Computed values

- aqueous Ge(SiH3)(OH)2-SiH3 + HF reaction (Ge–Si cleavage, SiGe cluster model), 3 further explicit waters, etchant at 1 mol/L, associative path: LC-ωPBE-D3(BJ)/SMD//B3LYP-D4 (remark: this method missed its lab check; ωB97M-V's barriers for Ge and SiGe are far above those from measured etch rates) Δ‡G at 25 °C (greatest increase from the reactants or any preceding local minimum) 162.8 kJ mol⁻¹, log10(k_Eyring/s⁻¹) per bond at 25 °C with 1 mol/L etchant -15.7
- amorphous In-Ga-Zn oxide (In:Ga:Zn = 1:2:1), O atom (bonded to 2 Ga and 1 Zn at 1.87 to 1.96 Å), defect-free, quenched sample 4: r2SCAN meta-GGA (remark: such values missed their lab check; a learned potential made the glass) C_Q(¹⁷O) 4.65 MHz, electric field gradient asymmetry parameter 0.11
- gas-phase reaction AlCpI2 → AlCp + I2: rev-vdW-DF2//PBE0-D3(BJ) (remark: the same calculation in ωB97M-V missed its lab check on main-group barriers; the saddle lies below the separated products; a bond opens before this saddle, over an unknown barrier) activation enthalpy at 298 K (one step) 229.5 kJ mol⁻¹
- a-Si3N4 surface bearing 4.3 NH2 groups and 4.3 NH groups per nm², reaction Hhfac → C5HO2F6* + H* (Hhfac = hexafluoroacetylacetone (enol)), 1.16 nm² cell, gas at 10 Pa: transition-state theory on optB88-vdW//r²SCAN+rVV10 (remark: r2SCAN+rVV10 missed its lab check on sticking probabilities; its edge-sharing tetrahedra may be unusually reactive; no saddle was found; one patch of a glass that a learned potential made; the product can fall back, so it assumes a further step that takes 1 s; the slab has a lower form) log10 of the net rate per site in s⁻¹ at 150 °C, for this reaction in the absence of competing ones 3.6, log10 of the net rate per site in s⁻¹ at 250 °C, for this reaction in the absence of competing ones 0.3, log10 of the net rate per site in s⁻¹ at 350 °C, for this reaction in the absence of competing ones -1.9, log10 of the net rate per site in s⁻¹ at 450 °C, for this reaction in the absence of competing ones -3.5